Computed values

Within r2SCAN, C on O's site next to Sr on Hf's site in monoclinic HfO2 in P21/c (remark: C_O–Sr_Hf(+4) may not be converged; the host may rearrange around C_O(+6); C_O(+6) may not be converged) is found to have a binding energy of the complex (energy cost of separating the pair) for C_O[6+] + Sr_Hf[2-] -> (C_O–Sr_Hf)[4+] of 3.31 eV.